First-principles data

compound & space group & system & functional & remark & result \\
\hline
interstitial oxygen in amorphous indium gallium zinc oxide (In:Ga:Zn = 1:4:1) & - & at a site where it rests at charge 0 as a peroxide ion, with O bonded to Ga at 1.91 Å, Zn at 1.94 Å, and O bonded to Ga at 1.86 Å, In at 2.26 Å, Fermi level at the conduction band minimum, against ½O2 & DFT-HSE06 & a learned potential made the glass; not checked against measurements, and a related check on crystals missed; one site in one model & formation energy at charge -2 -1.45 eV \\
hole-induced peroxide defect (self-trapped holes, net charge +2) in amorphous In-Ga-Zn oxide of atomic ratio In:Ga:Zn = 4:2:3 & - & within a few Å of a VBM O site (initial bond lengths: O–Ga 1.83 Å, O–Zn 1.89 and 1.92 Å), EF = E_CBM, vs. defect-free film & DD-PBE0 & a learned potential made the glass; not checked against measurements, and a related check on crystals missed; one site in one model & formation energy at charge +2 3.51 eV \\
interstitial O in amorphous In-Zn oxide (In:Zn = 1:5) & - & at a site where it rests at charge 0 as a peroxide ion, with O bonded to In at 2.13 Å, In at 2.44 Å, and O bonded to Zn at 1.97 Å, Zn at 2.07 Å, In at 2.22 Å, Fermi level at the conduction band minimum, against ½O2 & DFT-r2SCAN & a learned potential made the glass; not checked against measurements, and a related check on crystals missed; one site in one model & formation energy at charge 0 0.65 eV; formation energy at charge -2 -0.97 eV \\
Rh & Fm-3m & Rh divacancy & RPBE & the same calculation in r2SCAN missed its lab check on diffusion in compounds, but not in pure metals & formation energy 3.32 eV \\
Mo(CH3C(O)CHC(CH2)O) adspecies on (321)-oriented Mo & - & - & rev-vdW-DF2 & this method missed its lab check & E_f (vs. Mo(s), CH4(g), H2O(g), H2(g)) 2.52 eV \\
Al(CH3)2ClI adsorbed on Al-terminated θ-CuAl2(001) & - & - & RPBE//rev-vdW-DF2 & the same calculation in rev-vdW-DF2 missed its lab check & formation energy relative to Al(s), CH4(g), HCl(g), HI(g) and H2(g) -1.65 eV \\
Co(CO)2(ads) on CoSi2(111) with Si termination & - & - & r²SCAN+rVV10//rev-vdW-DF2 & the same calculation in rev-vdW-DF2 missed its lab check & E_f (vs. Co(s), CH4(g), H2O(g), H2(g)) 2.65 eV \\
Ni/Si-terminated NiSi(111) with adsorbed CHCHCHCC & - & - & optB88-vdW//rev-vdW-DF2 & the same calculation in rev-vdW-DF2 missed its lab check & ΔE_form (ref. CH4(g) and H2(g)) 6.00 eV \\